Simulation summary

gas-phase reaction Te(tBu)2 → TeH(tBu) + Me2C=CH2 / PBE0-D3(BJ) (remark: not checked against measurements) / enthalpy change of the reaction at 298 K: 80.1 kJ/mol / reaction entropy at 298 K and 1 bar: 191 J/(mol K)
insertion reaction NbCl₅ + SiCl₂ → Nb(SiCl₃)Cl₄ in the gas phase / ωB97X-D3(BJ) / entropy of reaction at 298 K and 1 bar: -171.2 J/(mol K) / ZPE contribution to the enthalpy of reaction: 6.3 kJ/mol
amorphous In-Ga-Zn oxide (In:Ga:Zn = 1:2:1), O atom (bonded to 2 Ga and 1 Zn; 3.06 Å from the defect) at an O vacancy (charge 0; the missing O was bonded to 1 In, 1 Ga and 1 Zn; nearest metals Ga at 1.6 Å, Zn at 1.8 Å, In at 2.0 Å, Zn at 3.4 Å and Ga at 3.5 Å) / r²SCAN (remark: not checked against measurements; a learned potential made the glass; with the core hole its sign may differ) / O 1s binding energy shift without final-state effects, relative to the O average in the defect-free film: 0.05 eV / O 1s binding energy shift in the initial-state approximation, relative to the same atom without the defect: -0.03 eV
Ru(0001) + 1.0 F nm⁻² (terrace), etch step *RuF4 + *F → RuF5(g) (the Ru is an adatom, and takes F from the terrace), cell area 1.01 nm² / r2SCAN+rVV10 (remark: not checked against measurements; other bonds change too; the open-shell product is less sure) / energy of reaction with the products at infinite separation: 5.22 eV / desorption energy of the gaseous reaction product: 5.24 eV / ΔE_des of the volatile product from its most stable adsorbed configuration located: 4.84 eV
bare Mo(110), C atom (bonded to 3 H and Si; one of 3 alike) of intact adsorbed SiMe3(OEt), coverage 0.89 per nm² / PBEsol ΔSCF on r2SCAN+rVV10 geometries (remark: not checked against measurements; the hole is probably overscreened in this small cell; a charge-transfer final state, so the main line may lie higher) / core-level C 1s binding-energy shift (relative to C bonded to 3 H and Si in gaseous SiMe3(OEt), after adding the adsorbate-free surface's work function): 0.24 eV
adlayer of tmm on Al-terminated RuAl(100), 1.07 nm² cell, tmm: trimethylenemethane / r2SCAN+rVV10//rev-vdW-DF2 (remark: not checked against measurements) / adsorbate formation energy averaged over the layer, 0.9 nm⁻², with chemical potentials set by CH₄(g) and H₂(g): 3.14 eV / adsorbate formation energy averaged over the layer, 1.9 nm⁻², with chemical potentials set by CH₄(g) and H₂(g): 3.08 eV / adsorbate formation energy averaged over the layer, 2.8 nm⁻², with chemical potentials set by CH₄(g) and H₂(g): 3.10 eV / adsorbate formation energy averaged over the layer, 3.7 nm⁻², with chemical potentials set by CH₄(g) and H₂(g): 3.56 eV
SiClN(C(CH₃)(NCH₃))(CH₃)* → SiN(C(CH₃)(NCH₃))(CH₃)* + Cl* on the Si-terminated CoSi₂(111) surface / RPBE//rev-vdW-DF2 (remark: not checked against measurements) / ΔEr (each adsorbed species calculated separately): -0.29 eV
a-SiBCN (8 at.% H, Si₂₈B₂₄N₅₄C₈H₁₀ supercell), one triplet O2 molecule, one cell's bottleneck, ring composition 5 Si, 4 B, 1 C, 8 N, center 1.67 Å from the nearest unperturbed host atom, shortest guest–host distance 1.85 Å (O–H) / r2SCAN+rVV10 (remark: the glass is a bond-switching model; the search can miss sites where the gas takes an electron or reacts; for the intact gas, which may also react with the glass; another electronic state may be lower) / hop length d over the migration barrier: 6.8 Å / max. net displacement of a matrix atom in the diffusion jump: 0.1 Å / single-hop migration barrier from the shallower site (coarser settings): 0.62 eV / energy barrier for that single jump from its lower-energy side at coarser settings: 0.68 eV
4H-carborundum, B substituting for C adjacent to F substituting for C, most favourable atomic arrangement for each defect charge / HSE06 (remark: not checked against measurements) / relaxation volume at charge +2, Fermi level at the top of the valence band: 9.2 Å³ / relaxation volume in charge state +2 with the Fermi level at the conduction band minimum: 9.9 Å³ / strain derivative of the defect formation energy, dE_f/dε, for biaxial tension in the (001) plane, q = +2, EF at the VBM: -349 meV/% / strain sensitivity of the defect formation energy under [100] uniaxial tensile stress, signed minimum over orientations (q = +2, Fermi level at VBM): -143 meV/% / max ∂E_form/∂ε for [100] uniaxial stress, tension positive, maximum taken over orientations, charge state q = +2, εF = VBM: -128 meV/%
amorphous oxide with a metal composition of In:Ga:Zn = 3:1:1, In atom (neighbours O at 2.11, 2.13, 2.15 and 2.21 Å; nearest metal Zn at 2.98 Å; 2.12 Å from the defect) at an O vacancy (charge +1; the missing O was bonded to 3 In; nearest metals In at 1.9 Å, In at 2.1 Å, In at 2.7 Å, Zn at 3.2 Å and In at 3.6 Å) / HSE06 on r2SCAN geometries (remark: a learned potential made the glass; this form is never the stable one in HSE06) / s-orbital spin population in the atom's PAW sphere: 0.060 electrons / atomic p spin population (PAW sphere): 0.068 electrons / d contribution to the atomic spin moment inside the PAW sphere: 0.010 electrons
[ZnF₂(OH)(H₂O)]− in water, tetrahedral, spin multiplicity 1 / ωB97M-V/SMD//B3LYP-D4 with no outer waters / intrinsic atomic orbital (IAO) charge of the Zn atom: 1.57 e / mean IAO ligand charge ⟨q(F)⟩: -0.89 e / net IAO charge on coordinated hydroxide: -0.84 e / aqua ligand charge (IAO): 0.06 e / IAO charge on the most positive H: 0.433 e
clean InP(110) with adsorbed HF, molecular adsorbate, areal density 0.68 nm⁻² / RPA@PBEsol//r2SCAN+rVV10 (remark: not checked against measurements) / adsorption energy (negative if bound): -0.43 eV
single Hf vacancy at the mixed Hf/Si-terminated HfSi(001) surface (FeB type), ideal surface with the energetically preferred termination / r²SCAN (remark: not checked against measurements; a lower path may exist; uses lower magnetic states in which it wasn't relaxed; this ideal face wouldn't be stable in equilibrium) / hTST prefactor for jumps across [010]: 27 THz / imaginary frequency of the transition state across [010] (absolute value): 2.1 THz
the gas-phase reaction SiH3(NEt2) + HF → SiH2F(NEt2) + H2 / transition-state theory on ωB97M-V//PBE0-D3(BJ) (remark: not checked against measurements; the barrier from the reactants' complex may be much higher) / log10 of the pseudo-first-order rate coefficient (s⁻¹) at 200 °C under 100 Pa of the co-reactant: -8.4 / log10 of the pseudo-first-order rate coefficient (s⁻¹) at 300 °C under 100 Pa of the co-reactant: -6.5 / log10 of the pseudo-first-order rate coefficient (s⁻¹) at 400 °C under 100 Pa of the co-reactant: -5.2
amorphous oxide with a metal composition of In:Ga:Zn = 1:1:2, O atom (neighbours Zn at 1.94 Å (which has 4 O), Zn at 1.97 Å (4 O), Zn at 1.99 Å (4 O), In at 2.25 Å (6 O)), quenched, defect-free, sample ID 3, 1 eV broadening applied, energy calibrant: measured ZnO peak / LAK with a full core hole on r2SCAN geometries (remark: such values missed their lab check; a learned potential made the glass) / rising-edge energy at 0.25 Mb in the O K-edge absorption spectrum: 532.05 eV / O K-edge XAS centroid (528–548 eV): 538.61 eV / photon energy of the 1st of 3 absorption maxima at the oxygen K edge: 534.9 eV / O K-edge XAS peak position (peak 2 of 3): 537.1 eV / O K-edge absorption peak energy (3rd of 3 peaks): 545.7 eV
anatase TiO₂ co-doped with 1 In on Ti and 1 Cl on O sites per 8 formula units, lowest-energy configuration found, zero stress, space group P1, axes of the ideal anatase cell with a ≤ b / LDA (remark: not checked against measurements; functionals give different forms of the anatase cell; one mode may be slightly unstable) / lattice constant a: 3.744 Å / b: 3.930 Å / c: 9.631 Å / volume per formula unit: 35.42 Å³ / largest departure of a unit-cell angle from 90°: 0.6 deg
amorphous HfO₂ with 6.7 OH/nm², reaction HfCp2Cl2 → Hf(C5H5)2Cl* + Cl* (HfCp2Cl2 = dichlorobis(cyclopentadienyl)hafnium), supercell area of 1.19 nm² / r2SCAN+rVV10 (remark: this method missed its lab check on barriers; a lower path may exist; one patch of a glass that a learned potential made) / barrier height measured from the adsorbed state: 0.56 eV / transition-state level, with the zero of energy at the separated reactants: -0.78 eV
2D MoS₂ (one monolayer thick) after swapping 5.7 S atoms per square nanometre for Cl, reaction S(surface) + 1/2 Cl2(g) → Cl(surface) + 1/2 S2(g), cell area 1.40 nm² / r2SCAN+rVV10 (remark: not checked against measurements; a rebuilt layer, which a real surface needn't reach) / avg. reaction energy, zero to current coverage: 1.33 eV
the gas-phase dissociation CFBrI⁺ → CFBr⁺ + I / ωB97M-V//ωB97X-D3(BJ) (remark: not checked against measurements) / ΔE_diss(0 K): 3.24 eV
Ag at the Σ17 (410)[001] symmetric tilt grain boundary in fcc Cu, solute coverage 1.26 atoms/nm² / r²SCAN (remark: this method missed its lab check) / E_seg at the most stable site (reference: most stable site in bulk Cu, negative = bound): -0.87 eV
SiCO glass without hydrogen (carbon content 9 at.%, represented by Si₄₂C₁₀O₆₄), one CH4 molecule, TS geometry at one supercell's bottleneck, ringed by 9 Si and 9 O atoms and centred 2.44 Å from the nearest atom of the empty host, with a closest H–O contact of 2.21 Å / r2SCAN+rVV10 (remark: the glass is a bond-switching model) / harmonic vibrational frequency of the guest's 7th highest mode with the glass atoms frozen: 1360 1/cm / harmonic vibrational frequency of the guest's 8th highest mode with the glass atoms frozen: 1350 1/cm / harmonic vibrational frequency of the guest's 9th highest mode with the glass atoms frozen: 1320 1/cm / harmonic vibrational frequency of the guest's 10th highest mode with the glass atoms frozen: 550 1/cm / harmonic vibrational frequency of the guest's 11th highest mode with the glass atoms frozen: 340 1/cm / harmonic vibrational frequency of the guest's 12th highest mode with the glass atoms frozen: 340 1/cm
the gas-phase ion-pair formation e⁻ + MoO2Cl2(NMe3) → MoOCl2(NMe3)⁺ + O⁻ + e⁻ / B2GP-PLYP-D3(BJ)//ωB97X-D3(BJ) (remark: not checked against measurements) / thermodynamic threshold (T = 0 K): 11.44 eV
the aqueous oxidation of the Si-H bond of SiH2(GeH3)-H (a cluster model of SiGe) by peracetic acid, 3 further explicit waters, etchant at 1 mol/L, multistep oxidation / PBE0-D3(BJ)/SMD//B3LYP-D4 (remark: this method missed its lab check; the change with temperature is unreliable) / base-10 logarithm of the per-bond Eyring rate in s⁻¹ at 80 °C and an etchant concentration of 1 mol L⁻¹: -5.6
amorphous Al₂O₃ with 7.2 OH/nm², Mo(C6H6)2 adsorbed on a full inhibitor layer of bis(dimethylamino)dimethylsilane (bound by SiMe2(NMe2)2 + H* → SiC4H12N* + C2H7N; 1.8 per nm²), less one molecule per cell,, supercell area of 1.11 nm² / r2SCAN+rVV10 (remark: one patch of a glass that a learned potential made; the slab has a lower form) / d_min(H_molecule–Al_surface): 2.63 Å / Δz of the precursor's Mo from the undisturbed layer's top heavy atom, positive above it: -0.2 Å / net molecular charge in the adsorbed state (Bader partitioning): 0.04 e